Formula  Space group  Method  Remark  Speed of sound (longitudinal, polycrystalline) [km s⁻¹]  Speed of sound (shear waves, polycrystal) [km s⁻¹]  Debye temperature (elastic) [K]
NbWRuC3  Cm  DFT (PBEsol)  -  7.658  4.477  678.8
Mg₃GeO  Pm3̄m  rev-vdW-DF2  -  6.678  4.086  544.9
RbKS  F-43m  PET-OMat-S (machine-learned potential)  -  3.405  1.793  178.3
Ti₃Zn  Pm3̄n  PET-OMAD-S (machine-learned potential)  -  5.855  3.247  432.8
Cd6S2Te3Se  Cm  r2SCAN meta-GGA  -  3.509  1.662  177.8
Al₂Ga₂N₃P  Cm  PET-MAD-S 1.6 (machine-learned potential)  -  8.002  4.517  638.5
Ca₂AlSi₃  Imm2  DFT (PBEsol)  -  6.798  4.058  488.2
Nb₂Ni₂SiGe  Imma  DFT (PBEsol)  -  6.462  3.448  479.5
ordered ScTe₀.₅Se₀.₅  R3m  DFT (PBEsol)  -  5.083  2.925  346.2
Al₃PAs₂  Cmc2₁  DFT (PBEsol)  -  6.291  3.485  412.6
MnCo₂Pd  P4mm  r2SCAN meta-GGA  doubtful: it relaxed to a cell whose proportions differ from the given one's by over 8%  5.157  2.643  375.2
B2 ScIr  Pm-3m  DFT (PBEsol)  -  4.550  2.032  269.5
CuGaC4P3N  R3m  DFT (PBEsol)  doubtful: it relaxed to a cell whose proportions differ from the given one's by over 8%  3.154  1.393  161.2
Zn2Cd2SSe2Te  P1  r2SCAN meta-GGA  -  3.982  1.998  224.8
Sc₂Au₂CuAg  I4/mmm  DFT (PBEsol)  -  4.187  2.086  270.5
HfTiSnO6  P312  DFT (PBEsol)  -  6.946  3.850  567.1